DFT results

Calculations on a substitutional Pd dopant (Pd_C) in cubic diamond (carbon) (charge 0, spin 1, about C3v symmetry, nucleus: C with 3 C at 1.48 to 1.51 Å and 1 Pd at 1.86 Å, 1.86 Å from the atom with the most spin, mean of 3 alike) with DD-PBE0 on HSE06 geometries yield an isotropic ¹³C hyperfine coupling a of 19.1 MHz, an axial ¹³C hyperfine coupling b (A∥ = a + 2b) of 19.6 MHz and a net spin on the atom (in its Voronoi cell) of 0.319 electrons.
With DD-PBE0 on HSE06 geometries, we obtain for the vacancy–Ga complex (V_C–Ga_Si) in 4H-carborundum (4H polytype, charge 0, spin 1/2, on the hexagonal site of Si and the quasi-cubic site of C, about Cs symmetry, nucleus: C with 4 Si at 1.87 to 1.89 Å, 4.88 Å from the atom with the most spin, mean of 2 alike) an isotropic ¹³C hyperfine coupling a of 24.0 MHz, an axial ¹³C hyperfine coupling b (A∥ = a + 2b) of 2.85 MHz and a net spin on the atom (in its Voronoi cell) of 0.032 electrons.